Simulation summary

Q: What does PBEsol give for an isolated W adatom on 2 ML of pseudomorphic Ir on Ru(0001) (remark: not checked against measurements; the added element's arrangement is assumed)?
A: The E_d (hopping, easiest direction) is 0.701 eV.

Q: What does RPBE give for a single Os adatom on Cu(100) (remark: the same calculation in r2SCAN+rVV10 missed its lab check on barriers)?
A: The E_d (hopping, easiest direction) is 1.002 eV and the surface exchange barrier is 0.494 eV.

Task: estimate the PBEsol result for a single Al adatom on Au(111) under 1.5% of biaxial compression (remark: not checked against measurements).
Answer: E_d (hopping, easiest direction) 0.113 eV and surface exchange barrier 0.367 eV

Q: What does r2SCAN+rVV10 give for a single Ti adatom on Pt(111) under 3% of biaxial tension (remark: not checked against measurements; the slab's magnetism may be an artefact)?
A: The E_d (hopping, easiest direction) is 0.405 eV and the surface exchange barrier is 0.739 eV.

Q: What does PBEsol give for a single Os adatom on Rh(111) (remark: the same calculation in r2SCAN+rVV10 missed its lab check on barriers; functionals disagree on its spin)?
A: The E_d (hopping, easiest direction) is 0.383 eV.

Task: estimate the PBEsol result for a V adatom on Al(100) (remark: the same calculation in r2SCAN+rVV10 missed its lab check on barriers).
Answer: E_d (hopping, easiest direction) 0.863 eV and surface exchange barrier 0.156 eV